First-principles data

Within HSE06, Na3Cr3VO8 [C2] is found to have a computed energy gap of 2.85 eV.